Task: estimate the GAM result for the Al2GaC(10-10) surface (P6_3/mmc) (10.6 Å thick film).
Answer: calculated bandgap 0.00 eV

Task: estimate the DFT (r2SCAN) result for the NiAs-type aluminum phosphide(10-10) surface (P6_3/mmc) (15.5 Å thick film).
Answer: WF 5.97 eV